Simulation summary

formula	system	functional	remark	result
α-quartz SiO2(0001) with 9.7 geminal silanols per nm²	etch step (*O)2SiF(OH) + HF(g) + HF(g) → (*O)SiF2(OH) + *OH + HF(g) (HF breaking the Si-O back bond, with a second HF as the proton's relay), 1.44 nm² cell	HSE06-D3(BJ)//r²SCAN+rVV10	not checked against measurements; a better way to the gas may need less	energy change on desorption of the gaseous product 0.52 eV
Cl/Si(001)-(2×1) with rebonded SB-type steps	reaction Si2H6(g) + Cl* → SiH3* + SiH3Cl(g) (exchange with a surface group; the two bonds swap partners) at a surface Si atom that is rebonded to a step, surface cell area 4.73 nm²	HSE06-D3(BJ)//r²SCAN+rVV10 with a CCSD(T) cluster correction	not checked against measurements; includes a rearrangement after desorption; other bonds change too; the product isn't quite the equation's	ΔE_des of the gaseous product -1.78 eV